According to HSE06, yttrium borate (R-3c) has a theoretical minimum direct band gap of 7.08 eV.

According to HSE06, the sodium ruthenium oxide Na3RuO4 (P2/c) has a theoretical minimum direct band gap of 2.93 eV.

At the HSE06 level, the gadolinium scandium uranium oxide GdScUO6 (Pmmn) shows a theoretical minimum direct band gap of 3.02 eV.

According to r²SCAN+U, CuCoB2O5 (P-1) has a theoretical minimum direct band gap of 1.51 eV.